{"compound": "amorphous InGaZnO4 of low density (5.24 g/cm³)", "system": "In atom (bonded to 4 O; 3.94 Å from the defect) at an O vacancy holding two H (charge 0; as two H on metals; the missing O was bonded to 2 Ga and 2 Zn; nearest metals Ga at 1.8 Å, Zn at 2.1 Å, Ga at 2.7 Å, Zn at 2.7 Å and Zn at 3.6 Å)", "method": "r2SCAN meta-GGA", "remark": "not checked against measurements; a learned potential made the glass; includes a lasting rearrangement of the glass; with the core hole its sign may differ", "initial-state In 1s binding energy relative to the average for indium in the defect-free film [eV]": -0.05, "initial-state chemical shift of the In 1s XPS binding energy from the same atom's defect-free value [eV]": -0.39}